Crystal & System & Functional & Remark & Result \\
\hline
glassy In2O3 & O atom (bonded to 3 In; 3.40 Å from the defect) at an O vacancy (charge +2; the missing O was bonded to 3 In; nearest metals In at 2.0 Å, In at 2.1 Å, In at 2.2 Å, In at 3.4 Å and In at 3.6 Å) & r2SCAN & not checked against measurements; a learned potential made the glass; without the cell's charged background, about 0.2 eV higher per unit of positive charge; with the core hole its sign may differ & initial-state oxygen 1s core-electron binding energy minus its mean value in the film without defects 0.12 eV; initial-state oxygen 1s core-electron binding energy minus that of the same atom without the defect 0.13 eV \\
Pt(111)/Pca2_1-Hf0.5Zr0.5O2(111)/Pt(111) junction in short circuit & 6 cation planes thick, ordered alloy, fcc Pt strained to fit the film, abrupt single-domain model, polarization counted from cubic fluorite, with 1/2 O added and 1/2 H added for each outermost cation at its top interface, polarized away from the top interface & RPBE on r2SCAN+rVV10 geometries & not checked against measurements; an electrode reconstructed; an electrode reconstructed in the reference capacitor & ΔΦBn (top interface, vs. stoichiometric interface) 0.50 eV \\
amorphous In-Zn oxide (In:Zn = 1:1) & O atom (bonded to 4 In; 2.61 Å from the defect) at interstitial H (charge +1; as a hydroxyl; nearest metals Zn at 2.5 Å, Zn at 2.6 Å, Zn at 2.6 Å, In at 2.6 Å and In at 2.8 Å) & r2SCAN & such values missed their lab check; a learned potential made the glass & ¹⁷O quadrupolar coupling constant C_Q 2.44 MHz; ηQ 0.08 \\
a-SiO2 with 4.1 surface OH sites per nm² & etch step (*O)SiF3 + HCl(g) + NH3(g) → *OH + NH3(g) + SiClF3(g) (HCl breaking the last Si-O back bond, with NH3 as the proton's relay; once the site has reacted with 2 HF), reaction site: Si, initial bonds to F: 1.56, 1.57 and 1.57 Å, to O: 1.60 Å, bond broken: 1.60 Å, cell area: 1.45 nm² & r2SCAN+rVV10 & not checked against measurements; one patch of a glass that a learned potential made; one site of one small amorphous model; the surface is metastable, as it has a lower form & E_rxn (non-interacting products minus non-interacting reactants) 0.35 eV \\